TiCuAu in I4mm by r²SCAN => average Bader charge of Ti 1.46 e, average Bader charge of Cu -0.31 e, average Bader charge of Au -1.14 e
WMoTeSe3 in P3m1 by HSE => calculated minimum direct band gap 0.89 eV, bandgap calculated with spin–orbit coupling (SOC) 0.59 eV, calculated lowest direct bandgap including spin-orbit interaction 0.59 eV